amorphous indium zinc oxide with an atomic In:Zn ratio of 5:1, In atom (bonded to 6 O; to 5 O without the defect; 2.32 Å from the defect) at an O vacancy (charge +2; the missing O was bonded to 4 In; nearest metals In at 2.1 Å, In at 2.2 Å, In at 2.3 Å, In at 2.3 Å and In at 3.4 Å) | LAK on r2SCAN geometries (remark: such values missed their lab check, which had only other elements; a learned potential made the glass; includes a lasting rearrangement of the glass) | ¹¹⁵In quadrupolar coupling constant C_Q: 277 MHz
gas-phase ion-pair formation e⁻ + V(O)Me2 → V(O)Me⁺ + CH3⁻ + e⁻ | CCSD(T)//ωB97X-D3(BJ) (remark: not checked against measurements; some of this molecule's thresholds have a large triples correction) | reaction threshold energy from thermochemistry at 0 K: 10.26 eV
OH-terminated α-cristobalite SiO2(101) bearing 4.9 single Si–OH groups per square nanometer, intact adsorbed acetic acid, 0.61 nm⁻² coverage | r2SCAN on r2SCAN+rVV10 geometries | change in vacuum level on adsorption (after minus before): -0.31 eV
a-InGaZnO (In:Ga:Zn = 3:1:2), O atom (bonded to 3 In; 2.88 Å from the defect) at an O vacancy (charge 0; the missing O was bonded to 2 In, 1 Ga and 1 Zn; nearest metals Ga at 1.5 Å, In at 1.9 Å, Zn at 2.0 Å, In at 2.6 Å and Ga at 3.0 Å) | r2SCAN (remark: not checked against measurements; a learned potential made the glass; with the core hole its sign may differ) | O 1s binding energy shift in the initial-state approximation, relative to the O mean in the pristine film: -0.24 eV | O 1s binding energy shift without final-state effects, relative to the same atom in the absence of the defect: 0.11 eV